Simulation summary

Task: estimate the r²SCAN result for a (101) film of CaCl2 (thickness of about 14 Å, with substitution of the outermost Cl by I).
Answer: ionisation energy 6.73 eV

Task: estimate the r2SCAN+rVV10 result for CoTeO3(001) [Pnma, no. 62] (10.5 Å slab) (remark: not the ground state).
Answer: ionisation energy 5.19 eV

Q: What does HSEsol give for Ag2GeSTe2(100) [Cmc21, no. 36] (13.0 Å slab)?
A: The ionisation energy is 5.47 eV.

Q: What does r²SCAN give for YScCu2O4(11-20) [P-3m1, no. 164] (6.7 Å slab)?
A: The ionisation energy is 4.19 eV.